DFT results

According to HSE06 on r²SCAN geometries, an O atom (bonded to 1 In, 1 Ga and 1 Zn; 2.87 Å from the defect) at an O vacancy holding two H (charge +2; as one H on metal and a hydroxyl; the missing O was bonded to 1 In, 1 Ga and 2 Zn; nearest metals Ga at 1.8 Å, Zn at 2.1 Å, In at 2.5 Å, Zn at 2.9 Å and Zn at 3.5 Å) in amorphous InGaZnO_x (In/Ga/Zn molar ratio 4/2/3) (remark: such values missed their lab check; a learned potential made the glass) has a quadrupole coupling C_Q of ¹⁷O of 6.08 MHz.
At the r²SCAN+rVV10 level, the band of the Ge-O stretch of OH bonded to Ge and Hf (one mode per cell) at the reacting site after the step O-H* + HfCl4 → O-HfCl3* + HCl on germanium (100)-(2×1) surface with one OH group and one hydrogen atom per dimer and the groups lined up on one side of the row (1.3 nm² per periodic cell) (remark: not checked against measurements; this method's intensities are noisy on Si and Ge, and weak ones by twofold or more; the product may have lower forms) shows an infrared intensity (per cell, field normal to the surface) of 16 km/mol.
At the HSE06 on r²SCAN+rVV10 geometries level, wurtzite AlN with Si on an Al site and C on an N site, paired, at the 180° domain wall on (21-30) (IDB* model, kink interval 2½ cells, step mechanism: kink motion, charge: 0, sites: (0.333, 0.667, 0) and (-0.333, 0.333, 0) in nonpolar parent cell coordinates, wall area per defect: 82 Å²) (remark: not checked against measurements) shows a highest overall climb for the wall to pass the defect (easier direction) of 1.474 eV, a highest overall climb for the wall to pass the defect (harder direction) of 1.546 eV and a barrier for the same area of wall without the defect of 1.011 eV.
At the r2SCAN level, the intrinsic I1 fault on the (0001) plane in ruthenium (Ru) (space group P6₃/mmc) (3% out-of-plane compression, with work against the resulting constant stress counted in the energy) (remark: not checked against measurements) shows a fault energy of 446 mJ/m².
At the PBEsol on rescaled r²SCAN geometries level, the F_Al–H_i pair (with F off-center) in aluminum (Al) (space group Fm-3m) (supercell size: 108 sites) (remark: not checked against measurements; takes r2SCAN's k-mesh correction, which is too large for this functional; may include binding to the vacancy beside F; the interaction reaches far, so further shells and periodic images may matter) shows a binding energy (of the most stable configuration found, positive if they attract) of 0.371 eV.
According to LDA, non-polar orthorhombic (Pbcn) HfO2 with La on 3.12% of the cation sites and Ta on 3.12% of the cation sites (stress-free, one quasi-random Hf30LaTaO64 cell) (remark: not checked against measurements) has a calculated band gap (counting any defect levels) of 4.25 eV.
At the transition-state theory on rev-vdW-DF2//r²SCAN+rVV10 level, the ligand transfer F* + AlCl(CH3)2 → CH3* + AlFCl(CH3), which hands CH3 to a top Hf atom (originally bonded to 5 F and 3 O; already with 1 CH3 in place of as many F) on fluorinated monoclinic HfO2(-111), with 18.3 F per nm² (1.31 nm² cell) (remark: r2SCAN+rVV10 missed its lab check on barriers; a higher saddle may lie on the way; a lower path may exist; a surface atom is also pulled from its site; the barrier may be largely the molecule's release from another site; the products lie above the transition state; the starting surface has a lower form; the surface is metastable, as it has a lower form; this method's largest rise lies between other states) shows a log10 of the rate of crossing the barrier in s⁻¹ (from the gas at 1 Torr, per free site, 250 °C) of -0.8, a log10 of the rate of crossing the barrier in s⁻¹ (from the gas at 1 Torr, per free site, 350 °C) of -0.8, a log10 of the rate constant of crossing the barrier in s⁻¹ (from the adsorbed state, 150 °C) of -0.9, a log10 of the rate constant of crossing the barrier in s⁻¹ (from the adsorbed state, 250 °C) of 1.6 and a log10 of the rate constant of crossing the barrier in s⁻¹ (from the adsorbed state, 350 °C) of 3.4.
At the detailed balance with unit sticking on r²SCAN+rVV10//rev-vdW-DF2 level, adsorbed CH₃CCC(CH₃)O on Mo(110) (remark: the same calculation in rev-vdW-DF2 missed its lab check on binding energies) shows a log10 of the desorption rate constant in s⁻¹ (200 °C) of -37.0, a log10 of the desorption rate constant in s⁻¹ (300 °C) of -27.0 and a log10 of the desorption rate constant in s⁻¹ (400 °C) of -20.0.
At the transition-state theory on rev-vdW-DF2//r²SCAN+rVV10 level, the reaction N-H* + Hf(NMe2)4 → N-Hf(NMe2)3* + HNMe2 (Hf(NMe2)4 = tetrakis(dimethylamido)hafnium) on amorphous Si₃N₄ slab terminated by F (4.3 per nm²) and NH (4.3 per nm²) (10 Pa gas pressure, 1.16 nm² cell) (remark: this method missed its lab check on sticking probabilities; crowded by its periodic images; its edge-sharing tetrahedra may be unusually reactive; one patch of a glass that a learned potential made; the slab has a lower form; with estimated vibrations) shows a Arrhenius activation energy of the reaction from the adsorbed state (250 °C) of 0.45 eV, a log10 of the rate constant of the reaction from the adsorbed state in s⁻¹ (250 °C) of 7.6, a log10 of the reverse rate constant in s⁻¹ (250 °C) of 3.9 and a log10 of the reaction probability per collision (250 °C) of -4.4.
According to HSE06 on r²SCAN geometries, an O atom (bonded to 3 In; 3.47 Å from the defect) at an O vacancy (charge +2; the missing O was bonded to 2 In and 1 Ga; nearest metals Ga at 1.7 Å, In at 2.5 Å, In at 2.7 Å, Zn at 3.1 Å and In at 3.4 Å) in amorphous InGaZnO4 of low density (4.75 g/cm³) (remark: such values missed their lab check; a learned potential made the glass) has a quadrupole coupling C_Q of ¹⁷O of 4.36 MHz.
At the optB88-vdW//rev-vdW-DF2 level, ZnF* + H* → Zn* + HF* on the W(110) surface (remark: the same calculation in rev-vdW-DF2 missed its lab check; the saddle is only one stage's, and another may be higher; DFT didn't follow the whole path) shows an activation barrier from the separately adsorbed reactants of 1.53 eV.
At the rev-vdW-DF2 level, substitutional O at the Si site 0.3 Å below the Ni/Si-terminated NiSi(111) surface (indexed with b < a < c, O off-site after relaxation) shows a height of O above the clean surface's top atoms of 0.48 Å, a displacement of O from the lattice site of 2.34 Å, a distance from O to the nearest Si of 1.72 Å, a Bader charge of O of -1.53 e and a largest displacement of a host atom of 0.31 Å.
According to r²SCAN+rVV10, SnEt4 adsorbed on α-cristobalite SiO2(101) with 4.9 single silanols per nm² (not dissociated, surface concentration 0.61E14 cm-2) has a net Bader charge on the adsorbate of 0.03 e and a vacuum level shift on adsorption of -0.20 eV.
At the r²SCAN + T-matrix and Boltzmann transport level, an interstitial N atom (Nᵢ) in 4H-silicon carbide (4H polytype, neutral, 1 unpaired electron, 1e20 defects/cm³, averaged over directions) (remark: this method missed its lab check; leaves out scattering by the defect's spin or reorientation) shows a lattice thermal conductivity at 300 K (free paths limited by boundaries to 20 nm) of 25.7 W/(m K), a lattice thermal conductivity at 300 K (free paths limited by boundaries to 100 nm) of 56.5 W/(m K) and a lattice thermal conductivity at 300 K (free paths limited by boundaries to 1000 nm) of 112 W/(m K).
According to DLPNO-CCSD(T)/CBS//B3LYP-D4 plus ωB97M-V/SMD solvation with no outer waters, the equilibrium in water between reactants [TeO(OH)₅]⁻ + H₃PO₄ and products [Te(HPO₄)(OH)₅]⁻ + H₂O (ligand, in any protonation state: phosphate) (remark: not checked against measurements, and ωB97M-V/SMD's mean absolute error on binding constants is 8.1 log units) has a log10 of the equilibrium constant at 25 °C of 8.3.
At the LAK on r²SCAN geometries level, ZnO (hexagonal, P63mc) with 2.78% Cd occupancy on the Zn site (1.2×10²¹ cm⁻³) (periodic dopants in charge state q = 0, undoped lattice parameters from r2SCAN, w/o SOC) (remark: not checked against measurements) shows a band velocity relative to the undoped band's (corrected for the array's band folding, conduction band, at the level that one electron per dopant would reach) of 0.99, a spectral weight kept by the unfolded band (conduction band, at the level that one electron per dopant would reach) of 98 %, a share of the band on Cd (conduction band, at the level that one electron per dopant would reach) of 3.4 % and a share of the band on the replaced atom before doping (conduction band, at the level that one electron per dopant would reach) of 1.2 %.